First-principles data

According to r2SCAN+rVV10, Cs2SiSeS2 in C2/m has an electrons per atom (filled shells, Cs 5p) of 6.0, a band centre from the valence band top (filled shells, Cs 5p) of -7.73 eV, an electrons per atom (filled shells, Si 3p) of 2.2, an electrons per atom (filled shells, Se 4p) of 4.9, a band centre from the valence band top (filled shells, Se 4p) of -1.01 eV and an electrons per atom (filled shells, S 3p) of 4.9. According to r²SCAN, La$_{3}$Pd$_{3}$Cu$_{2}$ in Cmcm has an electrons per atom (filled shells, La 5d) of 2.1, a band centre from the Fermi level (filled shells, La 5d) of -2.32 eV, an electrons per atom (filled shells, La 4f) of 0.2, a band centre from the Fermi level (filled shells, La 4f) of -2.23 eV, an electrons per atom (filled shells, Pd 4d) of 9.3 and a band centre from the Fermi level (filled shells, Pd 4d) of -3.21 eV. At the r2SCAN+rVV10 level, Cs$_{2}$GeCl$_{5}$F in I4mm shows an electrons per atom (filled shells, Cl 3p) of 5.5, a band centre from the valence band top (filled shells, Cl 3p) of -1.34 eV, an electrons per atom (filled shells, F 2p) of 5.6 and a band centre from the valence band top (filled shells, F 2p) of -3.17 eV. According to r²SCAN, antiperovskite Er$_{3}$InN has an electrons per atom (filled shells, N 2p) of 4.1 and a band centre from the Fermi level (filled shells, N 2p) of -4.23 eV. According to r2SCAN+rVV10, Ba3Sn4Bi4 in Immm has an electrons per atom (filled shells, Ba 5p) of 6.0, a band centre from the Fermi level (filled shells, Ba 5p) of -14.53 eV, an electrons per atom (filled shells, Sn 5s) of 1.7, a band centre from the Fermi level (filled shells, Sn 5s) of -6.92 eV, an electrons per atom (filled shells, Sn 5p) of 2.8 and a band centre from the Fermi level (filled shells, Sn 5p) of -2.75 eV. At the r2SCAN+rVV10 level, C$_{10}$H$_{14}$ClN$_{5}$O$_{4}$ in P2$_{1}$/m shows an electrons per atom (filled shells, N 2p) of 3.6, a band centre from the valence band top (filled shells, N 2p) of -6.44 eV, an electrons per atom (filled shells, Cl 3p) of 5.7 and a band centre from the valence band top (filled shells, Cl 3p) of -0.30 eV. At the r²SCAN level, NbCoRu2 in P4/mmm shows an electrons per atom (filled shells, Nb 4d) of 4.2, a band centre from the Fermi level (filled shells, Nb 4d) of -3.02 eV, an electrons per atom (filled shells, Co 3d) of 7.7, a band centre from the Fermi level (filled shells, Co 3d) of -2.22 eV, an electrons per atom (filled shells, Ru 4d) of 7.3 and a band centre from the Fermi level (filled shells, Ru 4d) of -2.77 eV. At the r²SCAN level, AgIn(HPO$_{4}$)$_{2}$ in P2$_{1}$/c shows an electrons per atom (filled shells, H 1s) of 0.4, a band centre from the valence band top (filled shells, H 1s) of -8.58 eV, an electrons per atom (filled shells, P 3p) of 1.1, a band centre from the valence band top (filled shells, P 3p) of -6.08 eV, an electrons per atom (filled shells, O 2p) of 5.0 and a band centre from the valence band top (filled shells, O 2p) of -3.84 eV. According to r²SCAN, LiLaTiO$_{4}$ in P4/nmm has an electrons per atom (filled shells, O 2p) of 4.9 and a band centre from the valence band top (filled shells, O 2p) of -2.05 eV. According to r²SCAN, ScWMo in Imma has an electrons per atom (filled shells, Sc 3d) of 1.7, a band centre from the Fermi level (filled shells, Sc 3d) of -1.23 eV, an electrons per atom (filled shells, W 5d) of 5.0, a band centre from the Fermi level (filled shells, W 5d) of -2.00 eV, an electrons per atom (filled shells, Mo 4d) of 5.4 and a band centre from the Fermi level (filled shells, Mo 4d) of -2.03 eV. At the r²SCAN level, Hf$_{2}$Ni$_{2}$Sn in Cmmm shows an electrons per atom (filled shells, Hf 5d) of 3.1, a band centre from the Fermi level (filled shells, Hf 5d) of -2.62 eV, an electrons per atom (filled shells, Ni 3d) of 8.8, a band centre from the Fermi level (filled shells, Ni 3d) of -2.47 eV, an electrons per atom (filled shells, Sn 5s) of 1.4 and a band centre from the Fermi level (filled shells, Sn 5s) of -8.05 eV. According to r²SCAN, CaNbPd6 in P4/mmm has an electrons per atom (filled shells, Nb 4d) of 4.0, a band centre from the Fermi level (filled shells, Nb 4d) of -3.20 eV, an electrons per atom (filled shells, Pd 4d) of 9.3 and a band centre from the Fermi level (filled shells, Pd 4d) of -2.86 eV.